Simulation summary

BEEF-vdW on rescaled rev-vdW-DF2 geometries predicts that Ga in place of one Co atom 0.1 Å below the Co/Si-terminated CoSi(100) surface (remark: the same calculation in rev-vdW-DF2 missed its lab check on pure metals; the clean slab may be magnetic) has an energy to replace one cobalt atom with gallium, referred to gaseous GaH3 less 3/2 H2 and to ferromagnetic solid cobalt of -1.00 eV.
RPBE on rescaled rev-vdW-DF2 geometries predicts that substitutional Sn at a lattice site 4.0 Å below the stepped Mo(321) surface (remark: the same calculation in rev-vdW-DF2 missed its lab check on pure metals) has a substitution energy E_sub (Sn from solid α-Sn, Mo to solid Mo) of 0.82 eV.
r2SCAN+rVV10 on rescaled rev-vdW-DF2 geometries gives N_Ti in Ti5Si3(0001) (Si/Ti-terminated, site depth 5.1 Å) (N relaxes off the site) (remark: the same calculation in rev-vdW-DF2 missed its lab check on pure metals; the slab may have a lower magnetic state) a ΔE for host + NH3(g) → host with N in place of one Ti + 3/2 H2(g) + Ti(s) of 0.91 eV.
RPBE on rescaled rev-vdW-DF2 geometries predicts that the W_Si defect in the topmost plane of the Si-terminated (110) surface of Mo3Si (remark: the same calculation in rev-vdW-DF2 missed its lab check on pure metals) has a substitution energy E_sub (W on the Si site, elemental solid reference states) of 3.03 eV and an energy of the impurity at this site relative to the same kind of site 3.2 Å deep (negative means more stable here) of 0.99 eV.
rev-vdW-DF2 predicts that Zr_Ir in IrAl(110) (Al/Ir-terminated, site depth 4.4 Å) (remark: this method missed its lab check on pure metals) has a substitution energy E_sub (Zr on the Ir site, elemental solid reference states) of 2.13 eV.
BEEF-vdW on rescaled rev-vdW-DF2 geometries predicts that O in place of one Al atom 2.5 Å below the Al/Sc-terminated Al3Sc(111) surface (O relaxes off the site) (remark: the same calculation in rev-vdW-DF2 missed its lab check on pure metals; metastable, as the impurity lies lower away from the site) has an E_f(O_Al) referenced to H2O(g) − H2(g) and solid Al of 0.38 eV and an energy of the impurity at this site relative to the same kind of site 4.9 Å deep (negative means more stable here) of -0.21 eV.
r2SCAN predicts that substitutional copper on an titanium site in a-Ti38B25N37 (mean over sites) (remark: not checked against measurements; a learned potential made the glass) has a substitutional defect formation energy (bulk Cu and bulk Ti reservoirs) of 3.05 eV.
rev-vdW-DF2 gives the S_Si defect in the topmost plane of the Si-terminated (10-12) surface of NbSi2 (remark: this method missed its lab check on pure metals) an E_f(S_Si) referenced to H2S(g) − H2(g) and solid Si of -1.40 eV and an energy of the impurity at this site relative to the same kind of site 4.1 Å deep (negative means more stable here) of -1.59 eV.
rev-vdW-DF2 gives Ir in place of one Cu atom 3.5 Å below the Al-terminated θ-CuAl2(001) surface (remark: this method missed its lab check on pure metals) a substitution energy E_sub (Ir on the Cu site, elemental solid reference states) of -1.71 eV.
BEEF-vdW on rescaled rev-vdW-DF2 geometries gives I in place of one Si atom 2.7 Å below the Si-terminated IrSi(011) surface (axes b < a < c) (remark: the same calculation in rev-vdW-DF2 missed its lab check on pure metals; a whole plane shifted sideways, so it may depend on the slab's size) an I_Si defect formation energy with chemical potentials fixed by gas-phase HI minus ½ H2 for I and the elemental solid for Si of 4.17 eV.
r2SCAN+rVV10 on rescaled rev-vdW-DF2 geometries predicts that Mn in place of one Ru atom 4.2 Å below the Ru(0001) surface (remark: the same calculation in rev-vdW-DF2 missed its lab check on pure metals) has a ΔE_subst with atomic Mn(g) as source and Ru(s) as sink of -3.39 eV.
r2SCAN+rVV10 on rescaled rev-vdW-DF2 geometries predicts that N_Si in NiSi(111) (Ni/Si-terminated, site depth 0.3 Å) (axes b < a < c, N relaxes off the site) (remark: the same calculation in rev-vdW-DF2 missed its lab check on pure metals) has a ΔE for host + NH3(g) → host with N in place of one Si + 3/2 H2(g) + Si(s) of 1.86 eV and an energy of the impurity at this site relative to the same kind of site 4.9 Å deep (negative means more stable here) of -2.18 eV.
RPBE on rescaled rev-vdW-DF2 geometries gives the Nb_Si defect in the topmost plane of the Si-terminated (111) surface of NiSi2 (Nb relaxes off the site) (remark: the same calculation in rev-vdW-DF2 missed its lab check on pure metals) a substitution energy E_sub (Nb on the Si site, elemental solid reference states) of 0.24 eV and an energy of the impurity at this site relative to the same kind of site 4.6 Å deep (negative means more stable here) of -0.36 eV.
BEEF-vdW on rescaled rev-vdW-DF2 geometries gives Zn in place of one Rh atom 1.8 Å below the Rh(100) surface (remark: the same calculation in rev-vdW-DF2 missed its lab check on pure metals) a substitution energy E_sub (Zn on the Rh site, elemental solid reference states) of -0.55 eV and an energy of the impurity at this site relative to the same kind of site 3.7 Å deep (negative means more stable here) of -0.14 eV.
BEEF-vdW on rescaled rev-vdW-DF2 geometries predicts that one Ni atom replacing one Si atom 4.4 Å under the Si-terminated (111) face of TiSi2 in the C54 structure (axes a < b < c) (remark: the same calculation in rev-vdW-DF2 missed its lab check on pure metals; the clean surface is partly reconstructed) has a Ni-for-Si replacement energy (reference states: ferromagnetic solid for Ni, elemental solid for Si) of 0.68 eV.
r2SCAN+rVV10 on rescaled rev-vdW-DF2 geometries predicts that substitutional As at the Si site 2.1 Å below the Ru/Si-terminated CsCl-type RuSi(110) surface (remark: the same calculation in rev-vdW-DF2 missed its lab check on pure metals) has a ΔE for host + AsH3(g) → host with As in place of one Si + 3/2 H2(g) + Si(s) of 1.06 eV and an energy of the impurity at this site relative to the same kind of site 4.2 Å deep (negative means more stable here) of 0.06 eV.
r2SCAN+rVV10 on rescaled rev-vdW-DF2 geometries predicts that Cu in place of one Ir atom in the top plane of the stepped Ir(211) surface (remark: the same calculation in rev-vdW-DF2 missed its lab check on pure metals) has a substitution energy E_sub (Cu on the Ir site, elemental solid reference states) of -0.47 eV and an energy of the impurity at this site relative to the same kind of site 4.6 Å deep (negative means more stable here) of -0.99 eV.
r2SCAN+rVV10 on rescaled rev-vdW-DF2 geometries predicts that Ru_Ta in Al3Ta(110) (Al-terminated, site depth 1.3 Å) (remark: the same calculation in rev-vdW-DF2 missed its lab check on pure metals) has a substitution energy E_sub (Ru on the Ta site, elemental solid reference states) of 0.15 eV and an energy of the impurity at this site relative to the same kind of site 4.0 Å deep (negative means more stable here) of 0.05 eV.
BEEF-vdW on rescaled rev-vdW-DF2 geometries predicts that Sb in place of one Si atom 0.5 Å below the Si-terminated tetragonal MoSi2(112) surface (remark: the same calculation in rev-vdW-DF2 missed its lab check on pure metals) has a ΔE for host + SbH3(g) → host with Sb in place of one Si + 3/2 H2(g) + Si(s) of -1.40 eV and an energy of the impurity at this site relative to the same kind of site 4.4 Å deep (negative means more stable here) of -1.92 eV.
RPBE on rescaled rev-vdW-DF2 geometries gives substitutional As (Si site, 2.6 Å deep) in Si-terminated RhSi(011) (MnP prototype) (axes b < a < c) (remark: the same calculation in rev-vdW-DF2 missed its lab check on pure metals) a ΔE for host + AsH3(g) → host with As in place of one Si + 3/2 H2(g) + Si(s) of 0.57 eV and an energy of the impurity at this site relative to the same kind of site 4.2 Å deep (negative means more stable here) of 0.17 eV.
r2SCAN gives B on Ta's site in amorphous Ta50Si20N30 (mean over sites) (remark: not checked against measurements; a learned potential made the glass) a substitutional defect formation energy (bulk B and bulk Ta reservoirs) of 1.93 eV.
rev-vdW-DF2 predicts that O_Rh in RhAl(110) (Al/Rh-terminated, site depth 0.2 Å) (O relaxes off the site) (remark: this method missed its lab check on pure metals; metastable, as the impurity lies lower away from the site) has an E_f(O_Rh) referenced to H2O(g) − H2(g) and solid Rh of 1.53 eV.
r2SCAN gives substitutional potassium on an tantalum site in a-Ta2N (mean over sites) (remark: not checked against measurements; a learned potential made the glass) a substitutional defect formation energy (bulk K and bulk Ta reservoirs) of 3.92 eV.
r2SCAN+rVV10 on rescaled rev-vdW-DF2 geometries gives the CoAl(110) slab with one Sn atom substituted at the Al site 4.1 Å below its Al/Co-terminated surface (remark: the same calculation in rev-vdW-DF2 missed its lab check on pure metals; the slab may have a lower magnetic state) a substitution energy E_sub (Sn from solid α-Sn, Al to solid Al) of 2.12 eV.